Computed values

crystal	case	theory	remark	isotropic ⁶⁹Ga hyperfine coupling [MHz]	principal ⁶⁹Ga hyperfine value (smallest in size) [MHz]	principal ⁶⁹Ga hyperfine value (middle in size) [MHz]	principal ⁶⁹Ga hyperfine value (largest in size) [MHz]
Ga₂O₃ in the amorphous state	Ga atom (neighbours O at 1.84, 1.88, 1.92 and 1.99 Å; nearest metal Ga at 2.72 Å; 1.82 Å from the defect) at an O vacancy with one H 2.5 Å away (charge 0; as H on metal; the missing O was bonded to 3 Ga; the metals nearest to the vacant site are Ga at 1.8 Å, Ga at 1.8 Å, Ga at 2.5 Å, Ga at 3.1 Å and Ga at 3.4 Å)	r²SCAN	not checked against measurements; a learned potential made the glass; this method's Ga and In couplings were 30 to 70% too small in two measured radicals; the isotropic part lacks core polarization; this form is never the stable one in HSE06	368	345	347	413
amorphous oxide of Ga and Zn in the atomic ratio 1:2	Ga atom (neighbours O at 1.83, 1.89 and 1.93 Å; nearest metal Zn at 2.74 Å; 2.14 Å from the defect) with the most spin in its sphere at an O vacancy holding one H (charge 0; as H on metal; the missing O was bonded to 2 Ga and 1 Zn; nearest metals Zn at 1.7 Å, Ga at 2.1 Å, Ga at 2.1 Å, Ga at 3.4 Å and Zn at 3.4 Å)	HSE06 on r2SCAN geometries	not checked against measurements; a learned potential made the glass; it may ionize in a larger cell; this method's Ga and In couplings were 30 to 70% too small in two measured radicals; the isotropic part lacks core polarization; this form is never the stable one in HSE06	3328	3252	3255	3477
amorphous oxide of Ga and Zn in the atomic ratio 1:1	Ga atom (neighbours O at 1.84, 1.84 and 1.87 Å; nearest metal Ga at 3.02 Å; 2.84 Å from the defect) with the most spin in its sphere at an O vacancy holding one H (charge 0; as H on metal; the missing O was bonded to 2 Ga and 2 Zn; nearest metals Zn at 1.8 Å, Ga at 2.1 Å, Zn at 2.6 Å, Ga at 2.8 Å and Zn at 3.1 Å)	r²SCAN	not checked against measurements; a learned potential made the glass; it may ionize in a larger cell; this method's Ga and In couplings were 30 to 70% too small in two measured radicals; the isotropic part lacks core polarization; this form is never the stable one in HSE06	2422	2367	2368	2530
amorphous InGaZnO₄ generated with a cooling rate of 270 K/ps	Ga atom (neighbours O at 1.82, 1.92, 1.95, 2.00 and 2.02 Å; nearest metal Ga at 2.78 Å; 6.78 Å from the defect) at an O vacancy holding one H (charge 0; as H on metal; the missing O was bonded to 2 In, 1 Ga and 1 Zn; nearest metals Ga at 1.8 Å, Zn at 2.0 Å, In at 2.3 Å, In at 3.6 Å and In at 3.7 Å)	HSE06 on r2SCAN geometries	not checked against measurements; a learned potential made the glass; this method's Ga and In couplings were 30 to 70% too small in two measured radicals; the isotropic part lacks core polarization; this form is never the stable one in HSE06	67.4	63.9	64.1	74.3
amorphous oxide of In and Ga in the atomic ratio 1:5	Ga atom (neighbours O at 1.79, 1.83, 1.85 and 1.90 Å; nearest metal Ga at 2.89 Å; 3.77 Å from the defect) at an O vacancy holding one H (charge 0; as H on metal; the missing O was bonded to 1 In and 2 Ga; nearest metals Ga at 1.7 Å, In at 1.9 Å, Ga at 2.3 Å, Ga at 3.3 Å and In at 3.4 Å)	r²SCAN	not checked against measurements; a learned potential made the glass; this method's Ga and In couplings were 30 to 70% too small in two measured radicals; the isotropic part lacks core polarization; this form is never the stable one in HSE06	84.4	80.9	81.8	90.4